First-principles data

## SnSi2Ge3 in Imm2
DFT-PBE results
remark: doubtful: the gap is so narrow that the bands may be inverted
orientationally averaged effective hole mass (harmonic average): 0.050 m₀

## BiSbSeTe2 in R3m, freestanding sheet, 3-layer slab
PBE+D3(BJ) results
remark: doubtful: the gap is so narrow that the bands may be inverted
orientationally averaged effective hole mass (harmonic average): 1.355 m₀